DFT results

* Ni2Tl3 [P-3m1]: r²SCAN net spin moment 0.0 μ_B/atom
* CdAl4O7 [C2/c]: r²SCAN net spin moment 0.0 μ_B/atom
* ordered Nd2Te0.5Se2.5 [I-4]: r²SCAN (remark: 4f moments left out) net spin moment 0.0 μ_B/atom
* Li2VF6 [Pnma]: r²SCAN+rVV10 (remark: the magnetic order is undecided) net spin moment 0.1 μ_B/atom